Simulation summary

According to r2SCAN, HoMg2Co9 in R-3m has a density of 7.67 g/cm³, an energy above competing phases of 21 meV/atom and a states at Fermi level of 0.67 per eV per atom.
At the r2SCAN level, Nb4GaC3(10-10) in P63/mmc shows a work function of 3.8 eV.
According to DD-RSH-CAM, wurtzite-derived Mg2PN3 has a calculated excess of the least direct gap over the band gap by DD-RSH-CAM of 0.86 eV.
At the Meep, on r2SCAN level, Y6CdIn5 in Immm shows a wire-grid extinction ratio at 248 nm of 19.2 dB and a wire-grid transmittance at 248 nm of 42 %.
According to a photodiode's simulation (drift-diffusion, with HSE06's gap and carriers and r2SCAN's spectrum), ordered Sc0.5Ga0.5N in Pna21 (wavelength: 248, thickness: 2000, diameter: 80, bias: 5, gap: HSE06, bands: hse06) has a quantum efficiency at 248 nm of 100 %.
According to r2SCAN, with independent particles, MnFeGa2 in P4/mmm has a film's extinction coefficient k at 365 nm of 3.00 and a film's refractive index n at 365 nm of 3.35.
According to r2SCAN, Cu2HgSiTe2Se2 in Fmm2 has a shear modulus of 24 GPa and a Young's modulus of 62 GPa.
At the r2SCAN level, rock-salt TiC in Fm-3m shows a spin polarisation of the current, negative for the minority spin of 0.00 %, a lowest plasma frequency of any direction of 3.83 eV, a highest plasma frequency of any direction of 3.83 eV, a resistivity times mean free path of 23.3 10⁻¹⁶ Ω m², a resistivity times mean free path, along the best axis of 23.3 10⁻¹⁶ Ω m² and a resistivity times mean free path, along the worst axis of 23.3 10⁻¹⁶ Ω m².